First-principles data

PBEsol on HSE06 geometries gives a complex of F replacing O and C replacing O in monoclinic HfO2 (P21/c) (charge 0, spin 1/2, on the O site with 4 Hf at a mean 2.20 Å and the O site with 3 Hf at a mean 2.08 Å, about C1 symmetry, nucleus: Hf with 5 O at 2.02 to 2.27 Å, 1 C at 2.19 Å and 1 F at 2.34 Å, 2.19 Å from the atom with the most spin) (remark: this charge is never the stable one; the isotropic part lacks core polarization) an A_iso(¹⁷⁷Hf) of 31.9 MHz and a ¹⁷⁷Hf dipolar HFC A_dip (A∥ = A_iso + 2A_dip) of 5.18 MHz.

DD-PBE0 on HSE06 geometries gives Fe replacing Hf in monoclinic HfZrO4 (Pc) (polar orthorhombic phase, Hf and Zr in alternate (001) planes, charge +2, spin 2, about C1 symmetry, nucleus: Hf with 7 O at 2.10 to 2.23 Å, 3.7 Å from the atom with the most spin) (remark: hardly checked against measurements for such a metal; a lower, rearranged state exists; the ground state is unsure; the isotropic part lacks core polarization) an A_iso(¹⁷⁷Hf) of -2.83 MHz and a ¹⁷⁷Hf dipolar HFC A_dip (A∥ = A_iso + 2A_dip) of -0.08 MHz.